a-InGaZnO (In:Ga:Zn = 3:2:1), O atom (bonded to 2 Ga and 1 Zn; 2.70 Å from the defect) at interstitial H (charge -1; as H on metal; nearest metals Ga at 1.7 Å, Ga at 1.9 Å, Ga at 2.8 Å, Ga at 2.9 Å and In at 3.3 Å)
functional: LAK on r2SCAN geometries
remark: such values missed their lab check; a learned potential made the glass; usually not the lowest form at this charge
quadrupole coupling C_Q of ¹⁷O: 5.27 MHz

amorphous oxide of Ga and Zn in the atomic ratio 1:1, O atom (bonded to 1 Ga and 3 Zn; to 1 Ga and 2 Zn without the defect; 2.63 Å from the defect) at interstitial H (charge -1; as a hydroxyl; nearest metals Zn at 2.2 Å, Zn at 2.3 Å, Ga at 2.4 Å, Ga at 2.5 Å and Zn at 2.6 Å)
functional: HSE06 on r2SCAN geometries
remark: such values missed their lab check; a learned potential made the glass; metals trap two of the electrons; includes a lasting rearrangement of the glass
quadrupole coupling C_Q of ¹⁷O: 2.69 MHz

a-InGaZnO (In:Ga:Zn = 5:1:3), O atom (bonded to 1 In, 1 Ga and 2 Zn at 1.90 to 2.22 Å), non-defective cell, melt-quench realization 6
functional: r²SCAN
remark: such values missed their lab check; a learned potential made the glass
quadrupole coupling C_Q of ¹⁷O: 2.28 MHz
field-gradient asymmetry η: 0.45

amorphous In-Ga-Zn oxide (In:Ga:Zn = 1:4:1), O atom (bonded to 1 In and 2 Ga at 1.82 to 2.13 Å), defect-free, quenched sample 7
functional: r²SCAN
remark: such values missed their lab check; a learned potential made the glass
quadrupole coupling C_Q of ¹⁷O: 5.02 MHz
field-gradient asymmetry η: 0.65